Simulation summary

gallium aluminum arsenide GaAl2As3 in C2/m, #12, As_{Ga}^{0}, 30-atom supercell, referenced to the pure elements
functional: WC
remark: doubtful: it includes the strain energy of another functional's geometry
ΔE_f: 0.4 eV

V2Mo8Ge3Si3 in C2, neutral Mo vacancy (9-fold site), 32-atom cell, from the pure elements
functional: r²SCAN
ΔE_f: 1.6 eV

Hf2Sn2S7Te in Cm, #8, Te_{i}^{0}, 24-atom supercell, referenced to the pure elements
functional: BLYP
remark: doubtful: it includes the strain energy of another functional's geometry
ΔE_f: 1.9 eV

β-Si3N4, Si_{i}^{0}, Si-rich environment, 28 atoms per supercell
functional: PBEsol
remark: doubtful: it includes the strain energy of another functional's geometry
ΔE_f: 5.8 eV

ordered AlAs0.5P0.5 in P3m1, #156, V_{Al}^{0} (next to 3 As and 1 P), 32-atom supercell, referenced to the pure elements
functional: PET-OMat-S (machine-learned potential)
ΔE_f: 3.9 eV

Nb2CO2Se in P21, neutral Nb vacancy (next to 1 C and 3 O), 24-atom cell, from the pure elements
functional: r2SCAN+rVV10
remark: doubtful: it includes the strain energy of another functional's geometry
ΔE_f: 5.1 eV

calcium copper oxide CaCuO2 in P4/mmm, #123, V_{Ca}^{0}, 32-atom supercell, referenced to the pure elements
functional: PBE
ΔE_f: 6.7 eV

W2Mo2Se7Te in Cm, #8, F_{i}^{0}, 24-atom supercell, referenced to the pure elements
functional: r2SCAN+rVV10
ΔE_f: -0.5 eV

tantalum silicide Ta2Si in I4/mcm, #140, V_{Si}^{0}, Ta-rich environment, 24 atoms per supercell
functional: PET-MAD-S 1.6 (machine-learned potential)
ΔE_f: 1.3 eV

ZrTiN2 in P4/mmm, neutral Zr vacancy, 32-atom cell, from the pure elements
functional: PBEsol
ΔE_f: 4.2 eV

ordered HgS0.5Se0.5 in P3m1, #156, Hg_{Se}^{0}, 36-atom supercell at -3% equibiaxial strain parallel to (0001), pure elements as reservoirs
functional: MACE-MPA-0 (machine-learned potential)
ΔE_f: 1.4 eV

rock-salt VC in Fm-3m, neutral H interstitial, 32-atom cell, V-rich
functional: rev-vdW-DF2
remark: doubtful: it includes the strain energy of another functional's geometry
ΔE_f: 1.8 eV

Ga2Al2As3Sb in R3m, #160, V_{Ga}^{0} (next to 4 As), 32-atom supercell, referenced to the pure elements
functional: SevenNet-l3i5+D3(BJ) (machine-learned potential)
ΔE_f: 2.1 eV

calcium sulfide CaS in R-3m, #166, Ca_{i}^{0}, (111) biaxial strain ε = +1.2%, 32-atom cell, Ca-rich limit
functional: PET-OMat-S+D3(BJ) (machine-learned potential)
ΔE_f: 3.8 eV

In3PAsSb in Imm2, #44, V_{P}^{0}, 30-atom supercell, referenced to the pure elements
functional: r²SCAN
ΔE_f: 2.8 eV

yttrium magnesium bismuth antimonide YMgBiSb in P4/nmm, #129, V_{Y}^{0}, 32-atom supercell, referenced to the pure elements
functional: revPBE
remark: doubtful: it includes the strain energy of another functional's geometry
ΔE_f: 1.1 eV

ordered W0.5Mo0.5Se2 in P-6m2, #187, Se_{W}^{0}, 24-atom supercell, referenced to the pure elements
functional: PBE+D3(BJ)
ΔE_f: 4.8 eV

cubic perovskite BaMoO3 in Pm-3m, neutral Ba vacancy, 35-atom cell, from the pure elements
functional: r²SCAN
ΔE_f: 3.9 eV

Au3AgIn intermetallic in P3m1, #156, Au_{Ag}^{0}, 30-atom supercell, referenced to the pure elements
functional: PBEsol
remark: doubtful
ΔE_f: 0.0 eV

ZnSiN2 in R3m, #160, N_{i}^{0}, 28-atom supercell, referenced to the pure elements
functional: RPBE+D3
remark: doubtful: it includes the strain energy of another functional's geometry
ΔE_f: 2.9 eV

NbAl12 intermetallic in Im-3, #204, V_{Al}^{0}, Al-rich environment, 26 atoms per supercell
functional: PBE
remark: doubtful: it includes the strain energy of another functional's geometry
ΔE_f: 1.4 eV

hafnium telluride HfTe2, V_{Te}^{0} in a sheet, Te-rich environment, 36 atoms per supercell
functional: PET-MAD-S 1.6 (machine-learned potential)
ΔE_f: 2.2 eV

ordered Sn0.5Ge0.5Se in Pmc21, #26, Ge_{i}^{0}, 32-atom supercell, referenced to the pure elements
functional: PET-OMAD-S (machine-learned potential)
remark: doubtful: it includes the strain energy of another functional's geometry
ΔE_f: 1.5 eV

bismuth iron aluminum oxide BiFe2AlO6 in R3, #146, Al_{Fe}^{0} (site 1 of 2), 40-atom supercell, referenced to the pure elements
functional: PBE
ΔE_f: -4.1 eV